Calculated properties

tetragonal Pb3CGe2 in I-4m2
functional: PET-OMat-S (machine-learned potential)
remark: without LO-TO splitting
top zone-centre optical mode: 386 cm⁻¹

rhombohedral MnZrO3 in R-3, on the lattice of MnTiO3
functional: r²SCAN
max. atomic spin moment ms: 4.380 μ_B